Simulation summary

Task: estimate the DFT (r2SCAN) result for Sc2ZrGa [P-3m1].
Answer: enthalpy of formation -0.37 eV/atom